Simulation summary

Task: estimate the HSE result for Ga3Ag5 (C2/m, #12).
Answer: E_f 0.00 eV/atom

Task: estimate the vdW-DF2 result for In5RuSc (P4/mmm, #123).
Answer: E_f -0.03 eV/atom

Task: estimate the TM result for germanium diphosphide (GeP2) (Pa-3, #205).
Answer: E_f 0.03 eV/atom

Q: What does HSE give for PbRaLi2Se4 (I-42m, #121)?
A: The E_f is -1.17 eV/atom.

Task: estimate the HSE06+D3(BJ) result for NbMoWReSe8 (Pmm2).
Answer: E_f -0.65 eV/atom

Q: What does MACE-MPA-0 (machine-learned potential) give for Ta2Hf2C3 (C2/m, #12)?
A: The E_f is -0.83 eV/atom.

Q: What does GGA-PBEsol give for BiAu3Se4 (I-42m, #121)?
A: The E_f is 0.04 eV/atom.

Q: What does r2SCAN+D3(BJ) give for Pt3SSe5 (P31m, #157)?
A: The E_f is -0.45 eV/atom.

Q: What does LDA give for Hg4Sn4Te3Se5 (Cmm2, #35) (remark: doubtful: it includes the strain energy of another functional's geometry)?
A: The E_f is -0.15 eV/atom.

Task: estimate the BLYP result for Ba2BiTaO6 (C2/m) (remark: doubtful: it includes the strain energy of another functional's geometry).
Answer: E_f -2.71 eV/atom

Task: estimate the HSE result for Sn3La6N2 (I4/mmm, #139) (remark: doubtful: it includes the strain energy of another functional's geometry).
Answer: E_f -1.13 eV/atom

Q: What does GGA-PBEsol give for B4N2PAs (P3m1)?
A: The E_f is -0.12 eV/atom.

Task: estimate the RPA@r2SCAN result for LaGeBi2 (P4/mmm, #123).
Answer: E_f -0.42 eV/atom

Q: What does r²SCAN give for WNbHf4N6 (Amm2, #38)?
A: The E_f is -1.49 eV/atom.

Task: estimate the r²SCAN result for Ni5Ru3 (Cmmm, #65).
Answer: E_f 0.17 eV/atom

Task: estimate the r²SCAN result for Ba4Se3 (R-3m, #166).
Answer: E_f -2.01 eV/atom

Task: estimate the GGA-PBEsol result for SnCuAu2 (R3m, #160).
Answer: E_f -0.03 eV/atom

Task: estimate the r²SCAN result for TiHfAsSb (P6_3mc, #186).
Answer: E_f -0.74 eV/atom

Q: What does rVV10 give for Sn2Te (Cmcm)?
A: The E_f is -0.04 eV/atom.

Task: estimate the MACE-MPA-0 (machine-learned potential) result for Na2CsAs (R-3m, #166).
Answer: E_f -0.36 eV/atom

Q: What does r²SCAN give for MgVF6 (C2/m) (C2/m order with 56% unlike pairs)?
A: The E_f is -3.33 eV/atom.

Task: estimate the HSE result for Cd2OSe (I-42d).
Answer: E_f -0.84 eV/atom

Q: What does MS-PBEl give for LaTaO4 (Pbca) (remark: doubtful: it includes the strain energy of another functional's geometry)?
A: The E_f is -3.16 eV/atom.

Task: estimate the HSE result for Hf3SSe2Te3 (P3m1) (remark: doubtful: it includes the strain energy of another functional's geometry).
Answer: E_f -1.28 eV/atom